Computed values

At the PBEsol with a finer k-mesh on r2SCAN+rVV10 geometries level, a shorted capacitor of polar (Pca21) Hf0.5Zr0.5O2 (001) between N-ended TiN(111) electrodes (8 cation planes thick, ordered alloy, rock-salt TiN strained to fit the film, abrupt single-domain model, polarization counted from cubic fluorite, with 1/2 H added for each outermost cation at its top interface, polarized toward the top interface) (remark: not checked against measurements; an electrode reconstructed; an electrode reconstructed in the reference capacitor; includes any change in the interface's reconstruction) shows an interface hydrogenation energy with respect to the stoichiometric interface and H₂ at 0 K, with no corrections applied of -0.72 eV per H added.